Simulation summary

crystal	symmetry	case	method	result
Ge2As2Te5	P-3m1, #164	point defect Re_Ge, dopant: Re, 12.5%	rev-vdW-DF2	lattice constant a 4.147 Å; c-axis length 16.40 Å; avg. dopant–NN distance (6 neighbors) 2.708 Å; volumetric strain based on volume per atom -1.775 %
Zr5Ge4	P6_3/mcm, #193	point defect Ta_Zr (7-fold site), substituted fraction x = 1/20	DFT (r2SCAN)	lattice constant a 8.302 Å; c-axis length 5.698 Å; avg. dopant–NN distance (7 neighbors) 2.803 Å; volumetric strain based on volume per atom -0.924 %